Computed values

With DFT (r2SCAN), we obtain for cubic MgGd3O [Pm-3m] a ρ_calc of 7.27 g cm⁻³, an energy relative to competing phases of 36 meV/atom, a cohesive energy of 4.57 eV atom⁻¹ and a density of states at the Fermi energy of 0.73 per eV per atom.
With DFT (r2SCAN), we obtain for ScTi3Fe4Sb4 [P-43m] a ρ_calc of 6.68 g cm⁻³, a cohesive energy of 4.28 eV atom⁻¹ and a density of states at the Fermi energy of 0.428 per eV per atom.
Calculations on tetragonal ZnBe2CuNi3 [I4mm] with DFT (r2SCAN) yield a ρ_calc of 7.72 g cm⁻³, an energy relative to competing phases of 27 meV/atom, a cohesive energy of 4.16 eV atom⁻¹ and a density of states at the Fermi energy of 0.29 per eV per atom.
With rev-vdW-DF2, we obtain for rhombohedral Sc3N2 [R-3m] a ρ_calc of 3.84 g cm⁻³, an energy relative to competing phases of 38 meV/atom and a density of states at the Fermi energy of 0.62 per eV per atom.
With DFT (r2SCAN), we obtain for triclinic HfZrO4 (hafnium zirconate) [P-1] a ρ_calc of 7.92 g cm⁻³, an energy relative to competing phases of 0 meV/atom and a cohesive energy of 7.67 eV atom⁻¹.
Calculations on trigonal Zr2Mg2N [P-3m1] with vdW-DF-cx yield a ρ_calc of 4.33 g cm⁻³, an energy relative to competing phases of 32 meV/atom and a density of states at the Fermi energy of 0.58 per eV per atom.
Calculations on tetragonal GaTi2N [P4/nmm] with DFT (r2SCAN) yield a ρ_calc of 5.75 g cm⁻³, an energy relative to competing phases of 209 meV/atom, a cohesive energy of 5.37 eV atom⁻¹ and a density of states at the Fermi energy of 0.48 per eV per atom. Measurements on GaTi2N (P63/mmc) find a density of 5.75 g/cm³ (theoretical density from lattice parameters).
Calculations on NaCuTa2O6 [P42/nmc] with DFT (r2SCAN) yield a ρ_calc of 8.13 g cm⁻³, an energy relative to competing phases of 60 meV/atom and a cohesive energy of 6.35 eV atom⁻¹.
With DFT (r2SCAN), we obtain for Ni4Hg2ZnAl2 [I4/mmm] a ρ_calc of 10.20 g cm⁻³, an energy relative to competing phases of 97 meV/atom, a cohesive energy of 3.42 eV atom⁻¹ and a density of states at the Fermi energy of 0.40 per eV per atom.
With r2SCAN+rVV10, we obtain for Tl7CaCd12Te8F17 [Imm2] a ρ_calc of 6.69 g cm⁻³ and a cohesive energy of 3.24 eV atom⁻¹.
Calculations on tetragonal Cd9PbTl6Te6F14 [I-4m2] with r2SCAN+rVV10 yield a ρ_calc of 6.99 g cm⁻³, an energy relative to competing phases of 33 meV/atom and a cohesive energy of 3.17 eV atom⁻¹.
Calculations on tetragonal Mg(BF4)2 (magnesium fluoroborate) [P4/nnc] with DFT (r2SCAN) yield a ρ_calc of 2.63 g cm⁻³, an energy relative to competing phases of 49 meV/atom and a cohesive energy of 5.16 eV atom⁻¹.
With DFT (r2SCAN), we obtain for cubic MgSc3O [Pm-3m] a ρ_calc of 3.24 g cm⁻³, an energy relative to competing phases of -21 meV/atom, a cohesive energy of 4.65 eV atom⁻¹ and a density of states at the Fermi energy of 0.52 per eV per atom.
With DFT (r2SCAN), we obtain for trigonal Co3Si5P [P-3m1] a ρ_calc of 5.14 g cm⁻³, an energy relative to competing phases of 43 meV/atom, a cohesive energy of 4.93 eV atom⁻¹ and a density of states at the Fermi energy of 0.25 per eV per atom.
Calculations on CaCo2O4 [Pmmn] with DFT-PBEsol yield a ρ_calc of 5.00 g cm⁻³ and an energy relative to competing phases of -15 meV/atom.
Calculations on hexagonal Y3P [P6_3/mmc] with DFT-PBEsol yield a ρ_calc of 4.39 g cm⁻³, an energy relative to competing phases of 107 meV/atom and a density of states at the Fermi energy of 1.02 per eV per atom.
With r2SCAN+rVV10, we obtain for Sc6GaBi [P4/mmm] a ρ_calc of 5.09 g cm⁻³, an energy relative to competing phases of 68 meV/atom, a cohesive energy of 4.25 eV atom⁻¹ and a density of states at the Fermi energy of 0.66 per eV per atom.
Calculations on trigonal Cd2BaP2 [P-3m1] with r2SCAN+rVV10 yield a ρ_calc of 5.56 g cm⁻³, an energy relative to competing phases of -85 meV/atom and a cohesive energy of 3.15 eV atom⁻¹.
Calculations on hexagonal GaPrSi [P-6m2] with DFT (r2SCAN) yield a ρ_calc of 6.13 g cm⁻³, an energy relative to competing phases of 14 meV/atom and a density of states at the Fermi energy of 0.18 per eV per atom.
Calculations on hexagonal TaYN2 [P6_3/mmc] with r2SCAN+rVV10 yield a ρ_calc of 10.33 g cm⁻³, an energy relative to competing phases of 14 meV/atom, a cohesive energy of 7.29 eV atom⁻¹ and a density of states at the Fermi energy of 0.02 per eV per atom.
Calculations on orthorhombic WTi3B4 [Pmmm] with DFT (r2SCAN) yield a ρ_calc of 7.40 g cm⁻³, a cohesive energy of 6.69 eV atom⁻¹ and a density of states at the Fermi energy of 0.432 per eV per atom.
Calculations on orthorhombic Be5Pt3Ti4 [Amm2] with DFT (r2SCAN) yield a ρ_calc of 8.88 g cm⁻³, a cohesive energy of 5.21 eV atom⁻¹ and a density of states at the Fermi energy of 0.623 per eV per atom.
With DFT (r2SCAN), we obtain for orthorhombic AlNiTa [Cmcm] a ρ_calc of 10.67 g cm⁻³ and a density of states at the Fermi energy of 0.617 per eV per atom.
With DFT (r2SCAN), we obtain for In3SnO6 [R-3] a ρ_calc of 6.88 g cm⁻³, an energy relative to competing phases of 107 meV/atom, a cohesive energy of 4.45 eV atom⁻¹ and a density of states at the Fermi energy of 0.09 per eV per atom.
With DFT (r2SCAN), we obtain for hexagonal Zr3SiB5 [P-62m] a ρ_calc of 5.85 g cm⁻³, an energy relative to competing phases of 140 meV/atom, a cohesive energy of 6.71 eV atom⁻¹ and a density of states at the Fermi energy of 0.22 per eV per atom.
Calculations on rhombohedral GaTa2Zr2B6 [R-3m] with DFT (r2SCAN) yield a ρ_calc of 9.10 g cm⁻³, an energy relative to competing phases of 91 meV/atom, a cohesive energy of 6.93 eV atom⁻¹ and a density of states at the Fermi energy of 0.27 per eV per atom.
With DFT (r2SCAN), we obtain for cubic Mn2Ti4O [Fd-3m] (no spin) a ρ_calc of 5.95 g cm⁻³, a cohesive energy of 4.87 eV atom⁻¹ and a density of states at the Fermi energy of 0.519 per eV per atom.
With DFT-PBEsol, we obtain for ZrMoAl6 [P4/mmm] a ρ_calc of 4.56 g cm⁻³, an energy relative to competing phases of 28 meV/atom and a density of states at the Fermi energy of 0.40 per eV per atom.
Calculations on cubic AlOsHfSc [F-43m] with DFT (r2SCAN) yield a ρ_calc of 10.35 g cm⁻³, an energy relative to competing phases of 98 meV/atom, a cohesive energy of 6.05 eV atom⁻¹ and a density of states at the Fermi energy of 0.10 per eV per atom.
Calculations on orthorhombic MoTaC [Pnma] with DFT (r2SCAN) yield a ρ_calc of 12.27 g cm⁻³, an energy relative to competing phases of 24 meV/atom, a cohesive energy of 7.51 eV atom⁻¹ and a density of states at the Fermi energy of 0.43 per eV per atom.
With DFT (r2SCAN), we obtain for orthorhombic Al2NiDy [Cmcm] a ρ_calc of 6.50 g cm⁻³, an energy relative to competing phases of -33 meV/atom and a density of states at the Fermi energy of 0.39 per eV per atom.
Calculations on CsCl-type nickel beryllide with DFT (r2SCAN) yield a ρ_calc of 6.48 g cm⁻³, an energy relative to competing phases of -81 meV/atom, a cohesive energy of 4.69 eV atom⁻¹ and a density of states at the Fermi energy of 0.53 per eV per atom. When it is measured, the density is 6.252 g/cm³ (X-ray density).